Simulation summary

With DFT-PBEsol, we obtain for Al (space group Fm-3m) (in tension along [100], other stresses relaxed) a true stress at 1% elongation of 0.74 GPa, a true stress at 2.5% elongation of 1.84 GPa, a true stress at 5% elongation of 3.54 GPa, a true stress at 7.5% elongation of 5.10 GPa, a true stress at 10% elongation of 6.54 GPa and a true stress at 12.5% elongation of 7.81 GPa.
Calculations on a periodically ordered alloy containing 1 Ti_Si per 16 Si lattice sites in Si (space group Fd-3m) (F-43m Si15Ti cell, zero net charge, [111] tensile loading, transverse and shear stresses relaxed) with RPBE yield a true stress at 1% elongation of 1.23 GPa, a true stress at 2.5% elongation of 3.06 GPa, a true stress at 5% elongation of 6.02 GPa, a true stress at 7.5% elongation of 8.79 GPa, a true stress at 10% elongation of 11.2 GPa and a true stress at 12.5% elongation of 13.3 GPa.
Calculations on Ge (space group Fd-3m) (under uniaxial tension along [221], all other stress components relaxed) with DFT-PBEsol yield a true stress at 1% elongation of 1.27 GPa, a true stress at 2.5% elongation of 3.05 GPa, a true stress at 5% elongation of 5.78 GPa, a true stress at 7.5% elongation of 7.94 GPa, a true stress at 10% elongation of 9.65 GPa and a true stress at 12.5% elongation of 11.0 GPa.
With DFT-r2SCAN, we obtain for C (space group Fd-3m) (stretched along [100] with all other stress components relaxed to a constant 4 GPa hydrostatic pressure, stress and strain in excess of their hydrostatic values) a true stress at 30% elongation of 212.5 GPa.